At the PET-OMAD-S (machine-learned potential) level, monoclinic TiMoAl₄ (C2/m, #12) shows a formation energy per atom of -0.32 eV per atom.
At the DFT (PBE) level, zincblende SiGe (F-43m, #216) shows a formation energy per atom of 0.03 eV per atom.
At the PBE+D3(BJ) level, trigonal HfTiSe₂Te₂ (P3m1, #156) shows a formation energy per atom of -0.98 eV per atom.
According to r2SCAN meta-GGA, Ga2AlSb3 (P3m1) has a formation energy per atom of -0.24 eV per atom.
At the PBE+D2 level, Ag2PdO2 (Immm) (remark: doubtful: it includes the strain energy of another functional's geometry) shows a formation energy per atom of -0.25 eV per atom.
At the PBE+D3 level, trigonal Ba₃Zn₃As₂TeO₁₄ (P321, #150) shows a formation energy per atom of -1.80 eV per atom.
According to MACE-MPA-0 (machine-learned potential), ScAl3O6 (R3) has a formation energy per atom of -3.25 eV per atom.
At the SevenNet-l3i5 (machine-learned potential) level, orthorhombic Hf₃Ni₂Si₃ (Cmcm, #63) shows a formation energy per atom of -0.89 eV per atom.
At the DFT (PBEsol) level, monoclinic Ta₃Al₃C₅ (Cm, #8) shows a formation energy per atom of -0.13 eV per atom.
At the revTPSS level, Mg3ZnO4 (Cmmm) (remark: doubtful: it includes the strain energy of another functional's geometry) shows a formation energy per atom of -2.43 eV per atom.
At the optB88-vdW level, hexagonal ZrWN₂ (P-6, #174) (remark: doubtful: it includes the strain energy of another functional's geometry) shows a formation energy per atom of -1.20 eV per atom.
At the PET-OMat-S (machine-learned potential) level, monoclinic In₃Ga₂P₃As₂ (Cm, #8) shows a formation energy per atom of -0.27 eV per atom.